Computed values

Calculations on Pb substituting for Ga in CuAu-I ordered InGaAs2 in P-4m2 (1 in 8) with PBEsol (remark: doubtful) yield a substitution energy of 1.31 eV.

Calculations on Ni(Si) (next to 2 Mo, 5 Si and 3 W) in W₂MoSi₆ in C2/m (1 in 30) with r2SCAN yield a substitution energy of 1.61 eV.

Calculations on Nb(Ti) in Ta₂TiC₃ in I4/mmm (1 in 5) with SevenNet-l3i5 (machine-learned potential) yield a substitution energy of 0.90 eV.

With LDA, we obtain for Br(S) (next to 1 Zr) in Pb₂ZrTiO₄S₂ in I4mm (1 in 6) a substitution energy of 0.65 eV.

Calculations on Ge(Bi) in BiAl₃O₆ in R3 (1 in 4) with PET-OMat-S (machine-learned potential) yield a substitution energy of 0.41 eV.

Calculations on Ru substituting for Co in CoNiSi4 in R-3m (1 in 4) with MACE-MPA-0 (machine-learned potential) yield a substitution energy of 0.73 eV.

Calculations on B(C) (site 1 of 4) in SnSi₃C₄ in P3m1 (under -1.5% of biaxial strain in the (0001) plane (on the ordered crystal's own axes), 1 in 16) with r2SCAN yield a substitution energy of 1.93 eV.

With r2SCAN, we obtain for Sn(Ga) (site 3 of 3) in GaAlAs₂ in P3m1 (1 in 9) (remark: doubtful: it includes the strain energy of another functional's geometry) a substitution energy of 1.59 eV.

Calculations on S(P) (site 3 of 3) in In₂PAs in P1 (1 in 6) with PBE yield a substitution energy of -0.15 eV.

Calculations on Mg(Na) in NaLiNb₂O₆ in R3 (1 in 4) with PBEsol (remark: doubtful: it includes the strain energy of another functional's geometry) yield a substitution energy of -0.52 eV.

Calculations on Pb(Na) in NaFeO₂ in C2/m (1 in 8) with PBE yield a substitution energy of 2.24 eV.

Calculations on Cd(Bi) in CuAu-type NaBi (1 in 16) with LAK (remark: doubtful: it includes the strain energy of another functional's geometry) yield a substitution energy of 0.17 eV.

With MACE-MPA-0+D3(BJ) (machine-learned potential), we obtain for As substituting for S in demicheleite-(Cl) (BiSCl) in Pnma (1 in 8) (remark: doubtful: it relaxed to a cell whose proportions differ from the given one's by over 8%) a substitution energy of 1.67 eV.

With PBE+D3(BJ), we obtain for Se substituting for Te (site 4 of 5) in Zr3STe5 in P3m1 (1 in 20) a substitution energy of -0.65 eV.

With PBEsol, we obtain for Pb(Ga) in GaAlNAs in R3m (1 in 7) (remark: doubtful: it includes the strain energy of another functional's geometry) a substitution energy of 2.65 eV.

Calculations on Bi(Ge) in GeSi₇ in Amm2 (1 in 4) with PBEsol (remark: doubtful) yield a substitution energy of 1.38 eV.